Computed values

## shorted FeCAP made of (001)-oriented Pca21 Hf0.5Zr0.5O2 and (111)-oriented, nitrogen-terminated TiN electrodes, 8 cation planes thick, ordered alloy, rock-salt TiN strained to fit the film, abrupt single-domain model, polarization counted from cubic fluorite, with 1 O removed for each outermost cation at its top interface
r2SCAN+rVV10 results
remark: not checked against measurements; an electrode reconstructed
difference in average electron barrier height of the two interfaces (polarization up minus down): -2.32 eV
[E(P↑) − E(P↓)]/A: 1.72 J/m^2
top-electrode voltage at which both polarization states are equally stable (to first order): -1.41 V

## MFM capacitor at V = 0 (film: Pca21 ZrO2 (001), both electrodes: Mo (110)), 8 cation planes thick, bcc Mo strained to fit the film, abrupt single-domain model, polarization counted from cubic fluorite, with 1 O added for each outermost cation at its top interface
LDA on r2SCAN+rVV10 geometries results
remark: not checked against measurements
difference in average electron barrier height of the two interfaces (polarization up minus down): -0.09 eV